Bi3CuLa5 in P63/mcm was studied in HSE06 hybrid DFT (remark: doubtful: a missing or small moment may come from starting with too little spin, or none), where its DOS within ~0.4 eV of EF equals 0.854 states/eV per atom. Within AM05, the (110) surface of Ti2WAl in Fm-3m (6.7 Å film) (remark: doubtful: it includes the strain energy of another functional's geometry) is found to have a surface energy per unit area of 2.50 J m⁻². Within evGW@r2SCAN, TiZrMgO5 in Cmc21 is found to have a calculated maximum gap around the Fermi energy of 6.482 eV and a calculated gap between the highest occupied and lowest unoccupied levels of 6.482 eV. Within GGA-PBEsol, a (100) thin film of rhodium monoarsenide (RhAs) (~11 Å thick, outermost As replaced by P) is found to have a mean NN distance of 2.375 Å, a geometric thickness (center to center of the outermost atoms) of 10.11 Å and a shortest interatomic distance between a substituted site and the remainder of the film of 2.304 Å. a HgP2(001) slab in P43212 (14.7 Å thick layer) was studied in HSE06 hybrid DFT, where its calculated direct gap Eg,dir equals 2.106 eV. A (11-20) thin film of CuAgSr (~11 Å thick, outermost Ag replaced by Pd) was studied in GGA-PBEsol, where its mean NN distance equals 2.705 Å, its geometric thickness (center to center of the outermost atoms) equals 8.772 Å and its shortest interatomic distance between a substituted site and the remainder of the film equals 2.447 Å. Within HSE06 hybrid DFT, ytterbium orthoarsenate (YbAsO4) in I41/amd (remark: 4f levels left out) is found to have a calculated energy gap of 6.00 eV. a GaNiPdMn(100) slab in I-4m2 (7.6 Å thick layer) was studied in MGGAC, where its calculated energy gap equals 0.00 eV. ordered Mg0.4Cd0.6O in Imm2 was studied in GGA-PBEsol, where its calculated energy gap equals 0.60 eV. Within r2SCAN meta-GGA, HgCdAgBSe4 in I-4 is found to have a ρ_calc of 6.458 g cm⁻³, a mean NN distance of 2.301 Å, a unit-cell edge length a of 5.805 Å, a mean separation ⟨d⟩ between mercury and its 4 closest neighbors of 2.739 Å and a mean separation ⟨d⟩ between cadmium and its 4 closest neighbors of 2.652 Å. Substitutional iodine on the selenium site in HfSe in I41md (1/18 substitution) was studied in HSE06 hybrid DFT (remark: doubtful: it includes the strain energy of another functional's geometry), where its ΔE_sub equals 3.60 eV. RbNaCuP in P21/m was studied in DD-r2SCANH, where its calculated maximum gap around the Fermi energy equals 1.840 eV and its calculated gap between the highest occupied and lowest unoccupied levels equals 1.840 eV.